Within PBEsol, Al3 Co1 Rh2 [P-3m1, trigonal] is found to have a lowest zone-center optical phonon frequency (negative if imaginary) of 182.8 cm⁻¹, a basal-plane ρe-ph at room temperature of 4.479 μΩ-cm, a phonon-limited electrical resistivity ρc at room temperature of 4.413 μΩ-cm, an electron-phonon interaction constant lambda of 0.096 and an electron mean free path at room temperature of 53.17 nm.
Within r2SCAN+rVV10, Co1 Pt1 Se4 [P2/m, monoclinic] (uniaxial strain ε = +3% along [010]) is found to have a lowest zone-center optical phonon frequency (negative if imaginary) of 114.7 cm⁻¹.